Computed values

DFT-r2SCAN run on RhLiZnGa (space group #2), 2 + 2 superlattice finished: avg. distance from Li to its 11 NNs = 2.693 Å